Simulation summary

manganese cobalt indium nitride Mn2CoInN (space group P4/mmm, No. 123), (001) plane strained biaxially by +2%, remaining dimensions unchanged; HSE06; total magnetic moment per atom 1.59 μB per atom
barium tungsten indium oxide Ba2WInO6 (space group Fm-3m, No. 225); PBEsol; cell volume per atom 14.0 Å³/atom